{"formula": "the gas-phase dissociative electron attachment e⁻ + Mg(NEtMe)(OH) → Mg(OH) + NEtMe⁻", "xc": "B2GP-PLYP-D3(BJ)//ωB97X-D3(BJ)", "remark": "not checked against measurements", "thermochemical onset at 0 K [eV]": 2.33}